First-principles data

Q: What does DFT-PBEsol give for orthorhombic MnFe$_3$PdPt$_5$ [No. 25] (remark: not the ground state)?
A: The bulk modulus B$_0$ is 215 GPa.

Q: What does DFT-PBEsol give for Ba3SnS4 [Pmm2]?
A: The bulk modulus B$_0$ is 42 GPa.

Task: estimate the DFT-PBEsol result for cubic NbPt$_3$ [No. 221] (on the lattice of NbIr3).
Answer: bulk modulus B$_0$ 360 GPa

Q: What does DFT-PBEsol give for famatinite-type In$_{0.75}$Ga$_{0.25}$As?
A: The bulk modulus B$_0$ is 59 GPa.

Task: estimate the DFT-r2SCAN result for orthorhombic LuFeSi [No. 63] (remark: doubtful: it relaxed to a cell whose proportions differ from the given one's by over 8%).
Answer: bulk modulus B$_0$ 98 GPa

Task: estimate the DFT-PBEsol result for monoclinic NbVB$_6$ [No. 8].
Answer: bulk modulus B$_0$ 272 GPa

Q: What does SevenNet-l3i5+D3(BJ) (machine-learned potential) give for monoclinic CsInSe$_2$ [No. 15]?
A: The bulk modulus B$_0$ is 13 GPa.

Q: What does DFT-r2SCAN give for hexagonal Hf$_2$CS [No. 194] (on the lattice of Hf2CSe)?
A: The bulk modulus B$_0$ is 136 GPa.